{"compound": "Hf4CN3(110) surface", "space_group": "P4/mmm, no. 123", "system": "4.5 Å thick", "method": "DFT (r2SCAN)", "mean distance to the nearest neighbour [Å]": 2.192, "distance between the film's outermost nuclei [Å]": 2.530, "shortest distance between two atoms [Å]": 2.139}
{"compound": "titanium tantalum niobium carbide TiTa2NbC4", "space_group": "P4/mmm, no. 123", "system": "(110) surface plane, 4.4 Å thick", "method": "DFT (r2SCAN)", "mean distance to the nearest neighbour [Å]": 2.133, "distance between the film's outermost nuclei [Å]": 2.393, "shortest distance between two atoms [Å]": 2.107}
{"compound": "Ni-Al compound Ni3Al", "space_group": "Pmmn, no. 59", "system": "(100) surface plane, 4.0 Å thick", "method": "DFT (r2SCAN)", "mean distance to the nearest neighbour [Å]": 2.421, "distance between the film's outermost nuclei [Å]": 2.166, "shortest distance between two atoms [Å]": 2.403}
{"compound": "nickel hafnium silicide Ni2HfSi", "space_group": "Pmma, no. 51", "system": "(001) surface plane, 12.1 Å thick", "method": "DFT (r2SCAN)", "mean distance to the nearest neighbour [Å]": 2.405, "distance between the film's outermost nuclei [Å]": 10.26, "shortest distance between two atoms [Å]": 2.294}
{"compound": "Au-Zn-Al compound Au8ZnAl2", "space_group": "P-1, no. 2", "system": "(001) surface plane, 6.6 Å thick", "method": "DFT (PBEsol)", "mean distance to the nearest neighbour [Å]": 2.557, "distance between the film's outermost nuclei [Å]": 4.535, "shortest distance between two atoms [Å]": 2.506}
{"compound": "Ag2Zn8Ga", "space_group": "C2/m", "system": "(100) surface, 6.7 Å film", "method": "DFT (r2SCAN)", "mean distance to the nearest neighbour [Å]": 2.550, "distance between the film's outermost nuclei [Å]": 4.798, "shortest distance between two atoms [Å]": 2.499}
{"compound": "hafnium tantalum carbide HfTaC2", "space_group": "P4/nmm, no. 129", "system": "(101) surface plane, 9.0 Å thick", "method": "DFT (r2SCAN)", "mean distance to the nearest neighbour [Å]": 2.135, "distance between the film's outermost nuclei [Å]": 8.116, "shortest distance between two atoms [Å]": 1.984}
{"compound": "In2Ga2N3As(11-20) surface", "space_group": "P3m1, no. 156", "system": "7.1 Å thick", "method": "DFT (r2SCAN)", "mean distance to the nearest neighbour [Å]": 2.003, "distance between the film's outermost nuclei [Å]": 6.796, "shortest distance between two atoms [Å]": 1.835}
{"compound": "gallium aluminum arsenide Ga4AlAs5", "space_group": "Cm, no. 8", "system": "(010) surface plane, 6.0 Å thick", "method": "DFT (r2SCAN)", "mean distance to the nearest neighbour [Å]": 2.439, "distance between the film's outermost nuclei [Å]": 4.480, "shortest distance between two atoms [Å]": 2.422}
{"compound": "Hf-Co-Zn compound HfCo6Zn5", "system": "thin film exposing the (010) face, slab thickness ca. 12 Å, Miller indices {110} in the underlying cubic lattice, In substitution at the outermost Zn positions", "method": "DFT (PBEsol)", "mean distance to the nearest neighbour [Å]": 2.470, "height between the outermost atoms [Å]": 11.44, "distance from a replaced site to the nearest atom of the rest of the film [Å]": 2.536}
{"compound": "TiRuRhAl", "space_group": "F-43m", "system": "(110) surface, 6.4 Å film", "method": "DFT (r2SCAN)", "mean distance to the nearest neighbour [Å]": 2.551, "distance between the film's outermost nuclei [Å]": 4.481, "shortest distance between two atoms [Å]": 2.519}
{"compound": "TiSe2", "space_group": "P63/mmc", "system": "sheet, 2 layers", "method": "r2SCAN+D3(BJ)", "mean distance to the nearest neighbour [Å]": 2.558, "height between the outermost atoms [Å]": 9.313, "mean spacing of the layers [Å]": 6.176}
{"compound": "Ca-Mg-Ag compound CaMg5Ag2", "space_group": "Immm, no. 71", "system": "(010) surface plane, 4.3 Å thick", "method": "DFT (r2SCAN)", "mean distance to the nearest neighbour [Å]": 2.808, "distance between the film's outermost nuclei [Å]": 3.182, "shortest distance between two atoms [Å]": 2.720}
{"compound": "strontium titanium platinum oxide Sr2TiPtO6", "space_group": "I4/m, no. 87", "system": "(100) surface plane, 8.2 Å thick", "method": "hybrid DFT (HSE06)", "mean distance to the nearest neighbour [Å]": 2.012, "distance between the film's outermost nuclei [Å]": 7.809, "shortest distance between two atoms [Å]": 1.734}
{"compound": "Ni-Au-Cu compound Ni2AuCu8", "space_group": "C2/m, no. 12", "system": "(001) surface plane, 5.5 Å thick", "method": "DFT (r2SCAN)", "mean distance to the nearest neighbour [Å]": 2.445, "distance between the film's outermost nuclei [Å]": 4.921, "shortest distance between two atoms [Å]": 2.416}
{"compound": "ScHfCo2", "space_group": "P4/mmm", "system": "(110) surface, 4.4 Å film", "method": "DFT (r2SCAN)", "mean distance to the nearest neighbour [Å]": 2.490, "distance between the film's outermost nuclei [Å]": 2.393, "shortest distance between two atoms [Å]": 2.460}